We ran r²SCAN + dilute-defect thermodynamics on the Si_{i} defect in YSi (yttrium monosilicide) [Cmcm] (remark: not checked against measurements) and found that its effective E_f of the defect in stoichiometric material at low T is 3.22 eV.
We ran r²SCAN + dilute-defect thermodynamics on Cu vacancy in Cu3Al [Pmmn] (the 2b Cu site, with the a axis shorter than b) (remark: not checked against measurements) and found that its effective E_f of the defect in stoichiometric material at low T is 1.00 eV.
When the Si_{W} defect in WSi2 (tungsten silicide) [I4/mmm] is calculated with RPBE + dilute-defect thermodynamics (remark: not checked against measurements), the effective E_f of the defect in stoichiometric material at low T is 3.66 eV.
When the Al_{Mo} defect in Al8Mo3 [C2/m] (Mo 2a site, β = 101°) is calculated with PBEsol + dilute-defect thermodynamics (remark: not checked against measurements), the effective E_f of the defect in stoichiometric material at low T is 2.76 eV.
When the Si_{Zr} defect in ZrSi2 (zirconium disilicide) [Cmcm] is calculated with PBEsol + dilute-defect thermodynamics (remark: not checked against measurements), the effective E_f of the defect in stoichiometric material at low T is 1.81 eV.
We ran PBEsol + dilute-defect thermodynamics on the Vac_{Au} defect in AlAu [P2_1/m] (Au(2e) site, first neighbor Al at 2.61 Å, monoclinic β = 92°) (remark: not checked against measurements) and found that its effective E_f of the defect in stoichiometric material at low T is 0.96 eV.
We ran PBEsol + dilute-defect thermodynamics on the Vac_{Ti} defect in Ti5Si3 (pentatitanium trisilicide) [P6_3/mcm] (Ti(4d) site) (remark: not checked against measurements) and found that its effective E_f of the defect in stoichiometric material at low T is 2.84 eV.
When the Vac_{Nb} defect in Al3Nb (niobium trialuminide) [I4/mmm] (Al3Ti-type structure) is calculated with RPBE + dilute-defect thermodynamics (remark: not checked against measurements), the effective E_f of the defect in stoichiometric material at low T is 1.63 eV.
When interstitial Si in MoSi2 [I4/mmm] is calculated with PBEsol + dilute-defect thermodynamics (remark: not checked against measurements; may not be converged with the cell's size), the effective E_f of the defect in stoichiometric material at low T is 5.29 eV.
When the Vac_{Zr} defect in Zr2Si (dizirconium silicide) [I4/mcm] is calculated with PBEsol + dilute-defect thermodynamics (remark: not checked against measurements; it's magnetic in only some functionals), the effective E_f of the defect in stoichiometric material at low T is 3.87 eV.
When the Mo_{Al} defect in AlMo3 [Pm-3n] is calculated with r²SCAN + dilute-defect thermodynamics (remark: not checked against measurements), the effective E_f of the defect in stoichiometric material at low T is 1.38 eV.
We ran RPBE + dilute-defect thermodynamics on Cu on Al's site in CuAl2 [I4/mcm] (remark: not checked against measurements) and found that its effective E_f of the defect in stoichiometric material at low T is 0.57 eV.
When the Ti_{Si} defect in TiSi2 (titanium disilicide) [Cmcm] (4c Si position, closest atom Si at 2.38 Å) is calculated with RPBE + dilute-defect thermodynamics (remark: not checked against measurements), the effective E_f of the defect in stoichiometric material at low T is 2.09 eV.
When the Ta_{i} defect in Al3Ta (tantalum trialuminide) [I4/mmm] (Al3Ti-type structure) is calculated with r²SCAN + dilute-defect thermodynamics (remark: not checked against measurements; a host atom left its site as it relaxed; may not be converged with the cell's size), the effective E_f of the defect in stoichiometric material at low T is 5.48 eV.
When the Vac_{Si} defect in Pd2Si (dipalladium silicide) [P-62m] (Wyckoff position 1b (Si)) is calculated with RPBE + dilute-defect thermodynamics (remark: not checked against measurements; the crystal distorts easily, so it may depend on the cell), the effective E_f of the defect in stoichiometric material at low T is 1.60 eV.
When the Al_{i} defect in Al5W [P6_322] is calculated with r²SCAN + dilute-defect thermodynamics (remark: not checked against measurements; a host atom left its site as it relaxed; may not be converged with the cell's size; may depend on the cell's size), the effective E_f of the defect in stoichiometric material at low T is 4.67 eV.
When the Vac_{Si} defect in Ru2Si [Pnma] is calculated with RPBE + dilute-defect thermodynamics (remark: not checked against measurements), the effective E_f of the defect in stoichiometric material at low T is 2.62 eV.